DFT results

crystal	case	functional	remark	result
Si-Si bond breaking in SiHF-Si by H2O with NH3 assistance, edge site, ten-atom Si cage with H termination, (100)-face cluster model, aqueous	plus 3 explicit H2O, etchant conc. 1 M, proceeding associatively	ωB97M-V/SMD//B3LYP-D4	this method missed its lab check	E_el(reactant complex) − E_el(separated reactants) -40.8 kJ/mol; TS1 electronic energy relative to infinitely separated reactants (Si-O bond forming, H transferring) -34.0 kJ/mol; first-intermediate (adduct) electronic energy relative to the free reactants -62.9 kJ/mol; relative electronic energy of the second intermediate (bond cleaved, new group at the center, separated reactants set to zero) -49.6 kJ/mol; ΔE(TS3, H transfer) relative to isolated reactants -30.4 kJ/mol; product complex (PC) electronic energy relative to infinitely separated reactants -121.7 kJ/mol
the aqueous cleavage of the Sn-O bond of SnF3-OSi(OH)3 (a cluster model of a silicate of Sn) by HF	3 further explicit waters, etchant at 1 mol/L, a path on which the metal first binds the new group	ωB97M-V/SMD//B3LYP-D4	this method missed its lab check; includes the metal's uptake of water; the metal may hold too few waters; forms with a further bridge, which can be much lower, were left out	E_el(reactant complex) − E_el(separated reactants) -175.0 kJ/mol; ΔE_elec of TS1 (Sn-F formation) vs. separated reactants -133.9 kJ/mol; electronic energy of intermediate I1 (bond retained, non-aqua ligand newly attached to the metal) measured from the separated-reactant limit -199.1 kJ/mol; TS2 electronic energy (H transfer, vs. free reactants) -185.3 kJ/mol; ΔE_elec (separated reactants → Int2, bond intact, new metal-bound group other than H2O) -189.0 kJ/mol; relative electronic energy of TS3 (Sn-O scission, separated reactants set to zero) -148.5 kJ/mol
attack of HF(aq) that breaks the Si–N bond of Si(NH2)3-NH2 (a cluster representing silicon nitride)	etchant 1 mol dm⁻³, 1 additional explicit solvent water, associative mechanism	ωB97M-V/SMD//B3LYP-D4	this method missed its lab check	E_el(reactant complex) − E_el(separated reactants) -46.0 kJ/mol; ΔE_elec of TS1 (Si-F formation) vs. separated reactants -32.6 kJ/mol; first-intermediate (adduct) electronic energy relative to the free reactants -106.6 kJ/mol; ΔE_elec of INT2 (adduct) vs. separated reactants -106.6 kJ/mol; TS2 electronic energy (Si-N bond breaks, vs. free reactants) -78.0 kJ/mol; product complex (PC) electronic energy relative to infinitely separated reactants -151.9 kJ/mol
the aqueous cleavage of the Si-O bond of Si(NH2)(OH)2-OSiH3 (a cluster model of silicon oxynitride) by HF2⁻ with NH4⁺	3 further explicit waters, etchant at 1 mol/L, its parts already together, associative path	ωB97M-V/SMD//B3LYP-D4	this method missed its lab check	E_el(reactant complex) − E_el(separated reactants) -63.7 kJ/mol; ΔE_elec of TS1 (Si-F formation) vs. separated reactants -53.0 kJ/mol; first-intermediate (adduct) electronic energy relative to the free reactants -110.2 kJ/mol; electronic energy of transition state 2, where the silicon–fluorine bond forms, relative to infinitely separated reactants -66.0 kJ/mol; ΔE_elec of INT2 (adduct) vs. separated reactants -112.3 kJ/mol; relative electronic energy of TS3 (Si-O scission, separated reactants set to zero) -44.9 kJ/mol
the aqueous cleavage of the Ge-O bond of Ge(OH)3-OSiH3 (a cluster model of SiGe's oxide) by OH⁻	1 further explicit water, etchant at 1 mol/L, associative path	ωB97M-V/SMD//B3LYP-D4	this method missed its lab check; with so few waters the separated reactants lie too high, so the etchant seems too reactive	E_el(reactant complex) − E_el(separated reactants) -89.8 kJ/mol; TS1 electronic energy relative to infinitely separated reactants (Ge-O bond forming, 2 H transfers) -57.0 kJ/mol; electronic energy of INT (adduct) relative to infinitely separated reactants -116.8 kJ/mol; TS2 electronic energy (Ge-O bond breaks, vs. free reactants) -84.3 kJ/mol; product complex (PC) electronic energy relative to infinitely separated reactants -91.4 kJ/mol
H3PO4-aided attack of water that breaks the Ge–Ge bond of the Ge cluster model Ge(GeH3)2(OH)-GeH3 in the aqueous phase	adduct-free direct pathway, 1 M etchant, 3 added explicit waters	ωB97M-V/SMD//B3LYP-D4	this method missed its lab check	E_el(reactant complex) − E_el(separated reactants) -45.7 kJ/mol; electronic energy of the first transition state relative to the separated reactants (Ge-O forms, Ge-Ge breaks and 2 H transfers) 91.8 kJ/mol; electronic energy of intermediate IM (target bond cleaved, entering group bonded to the central atom) measured from the separated-reactant limit 87.6 kJ/mol; ΔE(TS2, 3 H transfers) relative to separated reactants 101.1 kJ/mol; product complex (PC) electronic energy relative to infinitely separated reactants -39.2 kJ/mol
breaking of the silicon-silicon bond in Si(OH)3-SiH(SiH3)2 (a molecular model of silicon) by the F⁻ ion in water	plus 3 explicit H2O, etchant conc. 1 M, proceeding associatively	ωB97M-V/SMD//B3LYP-D4	this method missed its lab check	E_el(reactant complex) − E_el(separated reactants) -61.1 kJ/mol; ΔE_elec of TS1 (Si-F formation) vs. separated reactants -44.1 kJ/mol; first-intermediate (adduct) electronic energy relative to the free reactants -55.2 kJ/mol; ΔE_el(TS2, Si–Si cleavage) vs. separated reactants -45.9 kJ/mol; relative electronic energy of the second intermediate (bond cleaved, new group at the center, separated reactants set to zero) -76.7 kJ/mol; ΔE(TS3, H transfer) relative to isolated reactants -47.6 kJ/mol
Si-C bond scission of Si(OH)3-CF3 by water in aqueous solution (cluster model of an as-made or plasma-exposed low-k film)	+3 explicit H2O, pure H2O, associative	ωB97M-V/SMD//B3LYP-D4	this method missed its lab check	E_el(reactant complex) − E_el(separated reactants) -47.1 kJ/mol; ΔE_elec of TS1 (Si-O formation) vs. separated reactants -34.3 kJ/mol; electronic energy of INT (adduct) relative to infinitely separated reactants -44.1 kJ/mol; electronic energy of TS2 (Si–C bond cleavage and 2 H transfers) relative to separated reactants 34.9 kJ/mol; product complex (PC) electronic energy relative to infinitely separated reactants -158.1 kJ/mol
Si(OH)F2-OH + HF + H3PO4 in water, Si-O bond cleavage	3 additional explicit water molecules, 1 M preassociated etchant, associative pathway	ωB97M-V/SMD//B3LYP-D4	this method missed its lab check	E_el(reactant complex) − E_el(separated reactants) -42.2 kJ/mol; ΔE_elec of TS1 (Si-F formation) vs. separated reactants -36.0 kJ/mol; first-intermediate (adduct) electronic energy relative to the free reactants -69.2 kJ/mol; TS2 electronic energy (H transfer, vs. free reactants) -50.2 kJ/mol; ΔE_elec of INT2 (adduct) vs. separated reactants -57.6 kJ/mol; product complex (PC) electronic energy relative to infinitely separated reactants -50.9 kJ/mol
scission of the Ge–O linkage in Ge(GeH3)2(OH)–OGeH3 (cluster representing the native oxide on Ge) by HF in water	plus 3 explicit H2O, etchant conc. 1 M, proceeding associatively	ωB97M-V/SMD//B3LYP-D4	this method missed its lab check	E_el(reactant complex) − E_el(separated reactants) -42.0 kJ/mol; TS1 electronic energy relative to infinitely separated reactants (Ge-F bond forming, H transferring) -1.4 kJ/mol; electronic energy of INT (adduct) relative to infinitely separated reactants -51.3 kJ/mol; TS2 electronic energy (Ge-O bond breaks, vs. free reactants) -44.2 kJ/mol; product complex (PC) electronic energy relative to infinitely separated reactants -55.3 kJ/mol
reaction of the SiCN model cluster Si(CH3)(OH)2-NHSiH3 with HF2⁻ and NH4⁺ in water that breaks the Si–N bond	3 additional explicit water molecules, 1 M preassociated etchant, associative pathway	ωB97M-V/SMD//B3LYP-D4	this method missed its lab check	E_el(reactant complex) − E_el(separated reactants) -44.4 kJ/mol; ΔE_elec of TS1 (Si-F formation) vs. separated reactants -6.3 kJ/mol; first-intermediate (adduct) electronic energy relative to the free reactants -18.6 kJ/mol; TS2 electronic energy (H transfer, vs. free reactants) -6.3 kJ/mol; ΔE_elec of INT2 (adduct) vs. separated reactants -70.4 kJ/mol; relative electronic energy of TS3 (Si-N scission, separated reactants set to zero) -68.3 kJ/mol
the aqueous oxidation of the Si-Si bond of SiF3-Si(GeH3)3 (a cluster model of SiGe) by HO2⁻	3 further explicit waters, etchant at 1 mol/L, multistep oxidation	ωB97M-V/SMD//B3LYP-D4	this method missed its lab check	E_el(reactant complex) − E_el(separated reactants) -33.7 kJ/mol; electronic energy of INT (adduct) relative to infinitely separated reactants -123.1 kJ/mol; ΔE_TS2 vs. isolated reactants, Si-O formation + Si-Si scission + O-O scission + H transfer -81.2 kJ/mol; product complex (PC) electronic energy relative to infinitely separated reactants -653.1 kJ/mol
breaking of the Si-Ge bond in a cluster model of SiGe, SiH2(GeH3)-GeH3, on reaction with HF2⁻ in the aqueous phase	plus 4 explicit H2O, etchant conc. 1 M, proceeding associatively	ωB97M-V/SMD//B3LYP-D4	this method missed its lab check	E_el(reactant complex) − E_el(separated reactants) -22.4 kJ/mol; TS1 electronic energy relative to infinitely separated reactants (Si-F bond forming, 2 H transfers) 14.7 kJ/mol; first-intermediate (adduct) electronic energy relative to the free reactants -0.4 kJ/mol; relative electronic energy of the second intermediate (bond cleaved, new group at the center, separated reactants set to zero) 24.1 kJ/mol; electronic energy of the third transition state relative to the separated reactants (Si-F forms and 2 H transfers) 33.4 kJ/mol; INT3 ΔE_el vs. isolated reactants (bond broken, new group bound to the centre) 7.3 kJ/mol
reaction of the SiGe model cluster Si(GeH3)2(OH)-GeH3 with HF2⁻ and NH4⁺ in water that breaks the Si–Ge bond	3 additional explicit water molecules, 1 M preassociated etchant, associative pathway	ωB97M-V/SMD//B3LYP-D4	this method missed its lab check	E_el(reactant complex) − E_el(separated reactants) -40.5 kJ/mol; ΔE_elec of TS1 (Si-F formation) vs. separated reactants -8.1 kJ/mol; first-intermediate (adduct) electronic energy relative to the free reactants -20.4 kJ/mol; relative electronic energy of the second intermediate (bond cleaved, new group at the center, separated reactants set to zero) -8.3 kJ/mol; TS3 electronic energy relative to the sum of the isolated reactant energies (2-fold H transfer) 8.5 kJ/mol; product complex (PC) electronic energy relative to infinitely separated reactants -121.2 kJ/mol
F⁻-induced Si-N bond cleavage of Si(NH2)2-NH within the Si(NH2)2NH(SiH2NH)3 ring in aqueous solution, modelling silicon nitride	plus 3 explicit H2O, etchant conc. 1 M, proceeding associatively	ωB97M-V/SMD//B3LYP-D4	this method missed its lab check	E_el(reactant complex) − E_el(separated reactants) -48.2 kJ/mol; ΔE_elec of TS1 (Si-F formation) vs. separated reactants -13.2 kJ/mol; first-intermediate (adduct) electronic energy relative to the free reactants -47.5 kJ/mol; TS2 electronic energy (H transfer, vs. free reactants) 14.6 kJ/mol; ΔE_elec of INT2 (adduct) vs. separated reactants 0.0 kJ/mol; IM3 adduct electronic energy (vs. free reactants) 0.0 kJ/mol
aqueous cleavage of the Si-O bond of Si(OH)-O at a corner of the cube Si8O12, whose other corners bear H (a cluster model of SiO2) by water (helped by H3PO4)	plus 3 explicit H2O, etchant conc. 1 M, proceeding associatively	ωB97M-V/SMD//B3LYP-D4	this method missed its lab check	E_el(reactant complex) − E_el(separated reactants) -51.3 kJ/mol; TS1 electronic energy relative to infinitely separated reactants (Si-O bond forming, 2 H transfers) 25.3 kJ/mol; electronic energy of INT (adduct) relative to infinitely separated reactants 23.4 kJ/mol; electronic energy of the second transition state (Si–O bond breaking with hydrogen transfer) with respect to the isolated reactants 35.4 kJ/mol; product complex (PC) electronic energy relative to infinitely separated reactants -34.7 kJ/mol